Computed values

- Y4Ni2In5 [P2/m]: DFT (r2SCAN) interband imaginary permittivity ε″ at 3 eV 13, interband imaginary permittivity ε″ at 5 eV 6.4
- RhAu3Zn4 [P4/mmm]: DFT (r2SCAN) interband imaginary permittivity ε″ at 3 eV 8.4, interband imaginary permittivity ε″ at 5 eV 5.5